Calculated properties

Within hybrid DFT (HSE06), ZnCdSn2P3As (space group P1) is found to have an atomic volume of 25 A^3/atom. rhombohedral Au1 Se2 Y1 (space group R-3m) was studied in DFT-LDA, where its atomic volume equals 28 A^3/atom. monoclinic vanadium pentasulfide (V2S5) (space group P21/m) (+1% equibiaxial strain in (001), other strain components zero) was studied in rVV10 (remark: without LO-TO splitting), where its highest Γ-point phonon frequency equals 529 cm⁻¹. Within DFT (PBEsol), HfTi3C4 (space group Cmmm) is found to have a lowest zone-center optical phonon frequency (negative if imaginary) of 199.0 cm⁻¹, a λep of 0.212 and an electron mean free path at room temperature of 19.61 nm.